DFT results

TiO₂ in non-crystalline form, reaction Ti-O + H2 → Ti-H + H-O of one molecule with one Ti-O bond, molecule-free starting geometry, one bond chosen for a low-lying saddle point: length 1.83 Å, target Ti attached to 6 O, departing O attached to 2 Ti at 146° relative to the bond
functional: r2SCAN+rVV10
remark: a learned potential made the glass
Bader atomic charge Q of the attacked titanium centre: 2.32 e
partial charge (Bader) on the leaving O: -1.08 e

dissociation of adsorbed SiH₂N(CH₃)₂ into adsorbed SiHN(CH₃)₂ and an adsorbed H atom on Si-terminated IrSi(011) (axes b < a < c)
functional: rev-vdW-DF2
remark: not checked against measurements
ΔE_rxn (species adsorbed separately): -0.21 eV

MnP-type NiSi(010) / 4 atomic planes of bcc Ta(110) / MnP-type NiSi(010) junction, bottom-to-top order, 3:11:3 commensurate interface supercell (surface cells per layer), max. strain 1.1%, layer-to-layer twist of close-packed rows 7°, then 7°
functional: DFT (r2SCAN)
remark: an idealized interface; a lower structure may exist
interlayer spacing (between the lower NiSi and the Ta): 2.12 Å
minimum Si–Ta separation between the underlying NiSi and the Ta film: 2.52 Å
minimum Ni–Ta separation between the underlying NiSi and the Ta film: 2.55 Å

reaction Ru(C2H5)Cp(CO)2* → Ru(C2H5)(CO)2* + (Cp)* on Ru(0001) precovered with 7.5 H per nm², 1.59 nm² surface supercell
functional: harmonic transition-state theory on rev-vdW-DF2
remark: this method missed its lab check on clean surfaces' barriers; DFT didn't follow the whole path; may be too fast, as any rise to the separated fragments isn't counted
log10(k_1/s⁻¹), forward step, T = 200 °C: 7.6
log10(k_1/s⁻¹), forward step, T = 300 °C: 8.6
log10(k_1/s⁻¹), forward step, T = 400 °C: 9.2
log10 γ (reaction probability per gas-phase collision with the surface, no blocking by the layer, 300 °C): 0.0

Sb(SiMe3)3 adsorbed on α-cristobalite SiO2(101) with 4.9 single silanols per nm², non-dissociative adsorption, θ = 0.61 nm⁻²
functional: r2SCAN+rVV10
shortest nonbonded Sb···H distance between adsorbate Sb and surface H: 2.48 Å
largest Δd(Sb-Si) on adsorption: 0.010 Å

atomic F adsorbed on Mo(110) precovered with 3.6 F per nm², 1.12 nm² cell
functional: rev-vdW-DF2
shortest interfacial F–Mo bond, adsorbate F to surface Mo: 2.11 Å

polar Pca2₁ phase of HfO₂ with 9.38 cat.% Co and compensating vacancies on 4.69% of O sites, zero external stress, random alloy modelled by one Hf₂₉Co₃O₆₁ SQS
functional: DFT-PBEsol
remark: not checked against measurements
a-axis lattice parameter: 5.189 Å
lattice parameter b: 5.015 Å
cell parameter c: 5.042 Å

NH₂/NH-terminated β-Si₃N₄(0001) (6.0 NH₂ nm⁻², 6.0 NH nm⁻²), reaction N-SiH2I* + NH3 → N-SiH2(NH2)* + HI (co-reactant's ligand exchange; following N-H* + SiH2I2 → N-SiH2I* + HI; the grafted Si is bonded to one NH of the surface), surface cell area 1.50 nm²
functional: ωB97M-V//r2SCAN+rVV10 with a CCSD(T) cluster correction
remark: not checked against measurements
ΔE_ads before reaction (negative if bound): -0.29 eV
net reaction energy including product desorption, from separated reactants to separated products: 0.44 eV
pre-desorption reaction energy, from separated reactants to adsorbed products: -0.41 eV
energy cost of desorbing the gaseous product from the surface: 0.85 eV